Simulation summary

## cubic C (#227), magnesium at a substitutional site next to germanium at a substitutional site, μ_tot(q = +1) = 1 μB, μ_tot(q = 0) = 0 μB
HSE06 results
remark: it has rearranged away from the named sites; such values missed their lab check
luminescence band width at 0 K for capture of an electron by the defect with charge +1: 0.29 eV
PL band width W(0 K) for hole capture by the 0 state: 0.16 eV

## P on In's site near the interface of Al2O3 on In-terminated InP(001), 8.6 Å into the InP from interface 2, the lower cation-terminated (001) face of InP against Al2O3, at a site bonded to 4 P
HSE06 results
remark: one site in one model
net spin moment of the cell at charge +1: 1 Bohr magnetons
distance from the P atom to its nearest bonded neighbour, P, charge state +1: 2.270 Å
IAO atomic charge of P for the defect in charge state +1: 0.29 e
maximum on-site spin moment from Hirshfeld partitioning, on P, charge state +1: 0.32 Bohr magnetons